First-principles data

* VCs2OF5 (space group I4mm, No. 107): r2SCAN meta-GGA r2SCAN gap without the coupling 3.32 eV